Task: estimate the DFT (PBEsol) result for intermetallic MgNb2Ir3 (space group P4/mmm, #123).
Answer: volume 15 Å^3/atom

Q: What does r2SCAN meta-GGA give for Cu2ZnGeS2Te2 (space group Fmm2, #42)?
A: The reflectivity at 589 nm is 26.64 %, the real part of the complex refractive index at 589 nm is 2.957, the extinction coefficient k at 589 nm is 0.683, the real part of the complex refractive index at 193 nm is 2.108 and the extinction coefficient k at 193 nm is 1.976.

Task: estimate the PBEsol+DMFT result for LaRhPF (space group P4/nmm, #129).
Answer: largest paramagnetic-state d-shell local moment at long times 0.091 μB and largest instantaneous d-shell moment m_inst 1.216 μB

Q: What does LDA+U give for Ga replacing Pb in tetragonal perovskite PTO (16.7% Ga)?
A: The calculated largest gap near EF is 1.275 eV and the calculated HOMO-LUMO gap is 0.300 eV.

Q: What does PET-OMat-S (machine-learned potential) give for Li replacing Zr in scheelite-type zirconium germanate (1 in 8)?
A: The substitutional energy is 11.2 eV.

Q: What does r2SCAN meta-GGA give for the (100) scandium sesquisulfide surface (space group Fddd, #70) (3.7 Å film)?
A: The conduction band minimum below the vacuum level is 4.1 eV.

Q: What does MACE-MPA-0 (machine-learned potential) give for La3Bi2S (lanthanum bismuth sulfide) (space group P-3m1, #164)?
A: The single-crystal elastic constant C44 is 43.22 GPa, the Poisson's ratio (Hill) is 0.271, the polycrystalline longitudinal elastic wave velocity vl is 3.448 km s⁻¹, the polycrystalline transverse sound velocity is 1.934 km s⁻¹ and the elastic Debye temperature θD is 200.4 K.

Q: What does HSE06 hybrid DFT give for a neutral Pt-site vacancy (next to 4 Al, 4 Mn and 4 Ti) in Ti2MnPt2PdAl2 (space group P-4m2, #115) (32-atom cell, from the pure elements) (remark: doubtful: it includes the strain energy of another functional's geometry)?
A: The formation energy E_f is 3.4 eV.

Task: estimate the HSE06 hybrid DFT result for Ni4GeSi (space group P4mm, #99).
Answer: DOS within ~0.4 eV of EF 0.179 states/eV per atom

Q: What does HSE06 hybrid DFT give for the (100) InAl4PSb4 surface (space group I-4, #82) (14.4 Å film)?
A: The calculated lowest direct bandgap is 1.013 eV.

Q: What does HSEsol give for an ultrathin sheet of YFBr2?
A: The conduction band minimum below the vacuum level is 3.3 eV.

Task: estimate the HSE06+D3(BJ) result for I substituting for S (site 4 of 7) in TaW3S7Te (space group P3m1) (1 in 28).
Answer: DOS within ~0.4 eV of EF 0.207 states/eV per atom

Q: What does vdW-DF2 give for the (10-11) intermetallic Pt3Al2 surface (space group P63/mmc, #194) (8.8 Å film)?
A: The electron work function is 5.1 eV.

Q: What does HSE06+D3(BJ) give for a neutral F interstitial in Zr3TiTe8 (space group C2/m) (24-atom cell)?
A: The DOS within ~0.4 eV of EF is 0.190 states/eV per atom.

Task: estimate the r²SCAN+SOC result for the (311) surface of fcc Ir (space group Fm-3m) (6.9 Å film).
Answer: DOS within ~0.2 eV of EF 1.189 states/eV per atom

Q: What does r2SCAN meta-GGA give for Sc6In2N (scandium indium nitride) (space group Fm-3m, #225)?
A: The formation energy from the elements is -0.9 eV atom⁻¹.